Calculated properties

BaMn2Si2 [I4/mmm, tetragonal] by MACE-MPA-0 (machine-learned potential) (remark: doubtful: it relaxed to a cell whose proportions differ from the given one's by over 8%) => softest optical mode frequency at q = 0 (negative if unstable) 117.4 cm^-1
LaAuS2 [Pc, monoclinic] by MACE-MPA-0+D3(BJ) (machine-learned potential) => softest optical mode frequency at q = 0 (negative if unstable) 26.24 cm^-1